First-principles data

EuVO4 (I4_1/amd) by BLYP → cell volume per atom 14.8 A^3/atom